Simulation summary

Task: estimate the optB88-vdW//r²SCAN+rVV10 result for (diisopropylamino)silane adsorbed on a full inhibitor layer of aniline (bound by aniline → C6H6N* + ½ H2; 2.7 per nm²) on bare W(110) (1.48 nm² cell) (remark: not checked against measurements; the inhibitors move aside, over an unknown barrier).
Answer: molecular adsorption energy (negative if bound) -1.53 eV

Task: estimate the HSE06-D3(BJ)//r²SCAN+rVV10 result for bis(N,N'-diisopropylacetamidinato)manganese adsorbed on a full inhibitor layer of (dimethylamino)trimethylsilane (bound by SiMe3(NMe2) + H* → SiC3H9* + C2H7N; 2.8 per nm²), less one molecule per cell, on a-SiO₂ with a surface OH coverage of 4.1 per nm² (1.45 nm² cell) (remark: not checked against measurements; crowded by its periodic images; one patch of a glass that a learned potential made; the slab has a lower form).
Answer: molecular adsorption energy (negative if bound) -0.96 eV

Q: What does optB88-vdW//r²SCAN+rVV10 give for MoO2Cl2 adsorbed on a full inhibitor layer of butanethiol (bound by BuSH + F* → C4H9S* + HF; 4.2 per nm²), less one molecule per cell, on HfO₂ (amorphous, 6.7 surface F per nm²) (1.19 nm² cell) (remark: not checked against measurements; one patch of a glass that a learned potential made; the slab has a lower form)?
A: The molecular adsorption energy (negative if bound) is -1.09 eV.

Q: What does rev-vdW-DF2//r²SCAN+rVV10 give for (1,3-cyclohexadiene)(p-cymene)ruthenium adsorbed on a full inhibitor layer of acetylacetone (enol) (bound by Hacac → C5H7O2* + ½ H2; 3.4 per nm²), less one molecule per cell, on clean TiN(100) surface (1.78 nm² cell) (remark: not checked against measurements; its electronic state is in doubt)?
A: The molecular adsorption energy (negative if bound) is -0.53 eV.

Q: What does rev-vdW-DF2//r²SCAN+rVV10 give for bis(cyclopentadienyl)ruthenium adsorbed on a full inhibitor layer of ethanol (bound by EtOH → C2H5O* + ½ H2; 5.7 per nm²) on bare Ru(0001) slab (1.57 nm² cell) (remark: not checked against measurements)?
A: The molecular adsorption energy (negative if bound) is -0.46 eV.

Q: What does r²SCAN+rVV10 give for H2 adsorbed on a full inhibitor layer of butyl(dimethylamino)dimethylsilane (bound by SiMe2(nBu)(NMe2) → SiC8H20N* + ½ H2; 1.3 per nm²) on bare Cu(111) slab (1.48 nm² cell) (remark: this method missed its lab check on layers' densities and losses)?
A: The molecular adsorption energy (negative if bound) is -0.09 eV.

Q: What does optB88-vdW//r²SCAN+rVV10 give for diethylzinc adsorbed on a full inhibitor layer of aniline (bound by aniline + OH* → C6H6N* + H2O; 4.5 per nm²) on a-Al₂O₃ with a surface OH coverage of 7.2 per nm² (1.11 nm² cell) (remark: not checked against measurements; one patch of a glass that a learned potential made; the slab has a lower form)?
A: The molecular adsorption energy (negative if bound) is -0.59 eV.